Simulation summary

Compound & Symmetry & Functional & Result \\
\hline
KAuBr2 & R-3m & r2SCAN shifted to the HSE06 gap+SOC & static index of refraction (electronic only) 1.66; electronic contribution to the dielectric constant 2.74; real refractive index (589 nm) 1.69; Δn (long-wavelength limit) 0.233; birefringence at 589 nm 0.254; Abbe's number 30 \\
IrNi2Sc5 & I4/mcm & DFT-r2SCAN & partial DOS of Sc 3d states at EF per eV and Sc atom 0.98; partial DOS of Ni 3d states at EF per eV and Ni atom 0.42; partial DOS of Ir 5d states at EF per eV and Ir atom 0.13 \\
Nb2TaTi4 & P-1 & DFT-r2SCAN & lightness (L*) 77; CIE a* 3; b* 3; colour coordinate C* (CIELAB) 4 \\
Ga4InMg5 & P4/mmm & DFT-r2SCAN & lightness (L*) 88; CIE a* 23; b* 3; colour coordinate C* (CIELAB) 23 \\
S6Sc4Y & Cmcm & DFT-r2SCAN & ħω_p (intraband, unscreened) 3.24 eV; minimum unscreened ħω_p over polarizations 1.02 eV; lowest plasmon energy 1.99 eV; extent of the optically clear region above the plasmon energy 0.00 eV; negative of the ratio of the real to the imaginary part of the permittivity at 633 nm 0.39; solar absorptance at zero transmittance 56 % \\
AgCaNSr2 & P4/mmm & r2SCAN+rVV10 & density of electronic states at εF 0.54 per eV per atom \\
NZr3 & Cmme & DFT-r2SCAN & V/N 18.1 Å³/atom \\
RbZnMoF6 & Imma & r2SCAN+U & calculated bandgap energy 3.70 eV \\